Sn2PtSe6 (tin platinum selenide) (space group R-3) was studied in PET-OMat-S (machine-learned potential) (remark: doubtful: it includes the strain energy of another functional's geometry), where its energy of mixing from PtSe2 and SnSe2 in the P-3m1 structure equals -31.20 meV/atom.